First-principles data

| crystal | space group | method | result |
|---|---|---|---|
| NpRu6Al5 | Cmmm, No. 65 | r2SCAN, with independent particles | imaginary part of the film's refractive index at 193 nm 1.85; film refractive index at 193 nm 1.97; film thickness required to reach an optical density of 3 at 193 nm 57 nm |
| LiTi3N4 | Cmmm, No. 65 | r2SCAN, with independent particles | imaginary part of the film's refractive index at 193 nm 1.78; film refractive index at 193 nm 2.47; film thickness required to reach an optical density of 3 at 193 nm 58 nm |
| ordered Ga0.75Al0.25N | Pm, No. 6 | r2SCAN with the gap of HSE06, with independent particles | imaginary part of the film's refractive index at 193 nm 0.34; film refractive index at 193 nm 2.73 |
| BiAs3Te6 | R3m | r2SCAN with the gap of HSE06, with independent particles | imaginary part of the film's refractive index at 193 nm 1.43; film refractive index at 193 nm 0.96 |
| La2Ni3Ga | R-3m, No. 166 | r2SCAN, with independent particles | imaginary part of the film's refractive index at 193 nm 1.78; film refractive index at 193 nm 1.10; film thickness required to reach an optical density of 3 at 193 nm 63 nm |
| Pr4GeSbTe2 | P2/m | r2SCAN+rVV10, with independent particles | imaginary part of the film's refractive index at 193 nm 2.15; film refractive index at 193 nm 1.51 |
| HfFeAl5 | P4/mmm | r2SCAN, with independent particles | imaginary part of the film's refractive index at 193 nm 2.61; film refractive index at 193 nm 1.29 |
| SrGaTaO5 | C2/c, No. 15 | r2SCAN with the gap of HSE06, with independent particles | imaginary part of the film's refractive index at 193 nm 0.79 |
| S-phase MgCuAl2 | - | r2SCAN, with independent particles | imaginary part of the film's refractive index at 193 nm 1.95; film refractive index at 193 nm 0.52 |
| Ba2S3 | I4_1md, No. 109 | r2SCAN+U+rVV10 with the gap of HSE06, with independent particles | imaginary part of the film's refractive index at 193 nm 1.33; film refractive index at 193 nm 2.79 |
| Zn2V4O9 | P-1 | r2SCAN+U with the gap of HSE06, with independent particles | imaginary part of the film's refractive index at 193 nm 1.11; film refractive index at 193 nm 2.48 |
| CoIn | P6/mmm | r2SCAN, with independent particles | imaginary part of the film's refractive index at 193 nm 2.10; film refractive index at 193 nm 1.21; film thickness required to reach an optical density of 3 at 193 nm 53 nm |